Computed values

- rhombohedral HfPt2Te6 [R-3, rhombohedral]: optB86b-vdW DOS near E_F (about ±0.2 eV) 0.369 states/eV per atom
- Sc2ZnAl [Fm-3m]: HSEsol DOS near E_F (about ±0.2 eV) 0.409 states/eV per atom, avg. Fermi velocity v_F 5.090 10⁵ m/s
- orthorhombic MgPdPtSi [Pmmm, orthorhombic]: PBEsol DOS near E_F (about ±0.2 eV) 0.417 states/eV per atom, avg. Fermi velocity v_F 6.765 10⁵ m/s, G_VRH 43.78 GPa, isotropic Young's modulus in the Voigt–Reuss–Hill (VRH) scheme 120.7 GPa, Drude ħω_p (rms average over x, y and z) 6.770 eV, direction-averaged resistivity scaling figure of merit (ρ_0λ) 9.447 10⁻¹⁶ Ω m²
- cubic Co2Yb [Fd-3m, cubic]: HSE06 DOS near E_F (about ±0.2 eV) 0.619 states/eV per atom, spin polarisation near the Fermi level -66.85 %, maximum local spin moment 1.953 μ_B
- Ir2Cu [I4/mmm]: optB88-vdW DOS near E_F (about ±0.2 eV) 1.054 states/eV per atom, avg. Fermi velocity v_F 3.563 10⁵ m/s
- alpha-O4Sr2V, +0.8% isotropic strain within the (100) plane: mBEEF DOS near E_F (about ±0.2 eV) 0.278 states/eV per atom, spin polarisation near the Fermi level 99.75 %, maximum local spin moment 1.055 μ_B
- orthorhombic GeSiSn [Imm2, orthorhombic]: HSE06 (remark: doubtful: it relaxed to a cell whose proportions differ from the given one's by over 8%) DOS near E_F (about ±0.2 eV) 0.432 states/eV per atom, avg. Fermi velocity v_F 12.30 10⁵ m/s
- tetragonal AlCo2Ni [P4/mmm, tetragonal]: r²SCAN+rVV10 DOS near E_F (about ±0.2 eV) 0.646 states/eV per atom, avg. Fermi velocity v_F 2.572 10⁵ m/s, spin polarisation near the Fermi level -63.84 %, maximum local spin moment 1.658 μ_B
- hexagonal Al3RhSn2Y3 [P-62m, hexagonal]: MS2 DOS near E_F (about ±0.2 eV) 0.258 states/eV per atom
- rhombohedral C6Sr [R-3m, rhombohedral]: HSEsol DOS near E_F (about ±0.2 eV) 0.194 states/eV per atom, G_VRH 102.3 GPa, isotropic Young's modulus in the Voigt–Reuss–Hill (VRH) scheme 252.3 GPa, elastic tensor component C11 722.0 GPa, elastic tensor component C12 102.0 GPa, elastic tensor component C13 37.11 GPa
- beta-ZrSi [Cmcm]: HSE12s DOS near E_F (about ±0.2 eV) 0.216 states/eV per atom
- cubic AuIr4Lu [F-43m, cubic]: PBEsol DOS near E_F (about ±0.2 eV) 1.100 states/eV per atom, G_VRH 67.61 GPa, isotropic Young's modulus in the Voigt–Reuss–Hill (VRH) scheme 185.6 GPa, elastic tensor component C11 294.6 GPa, elastic tensor component C12 216.0 GPa, elastic tensor component C44 97.24 GPa